Computed values

According to DFT-r2SCAN, La₄Zr₃ScBi₂Sb₂ in #5 has an average distance between Sc and its 12 nearest neighbours of 3.353 Å and an average distance between Zr and its 12 nearest neighbours of 3.352 Å.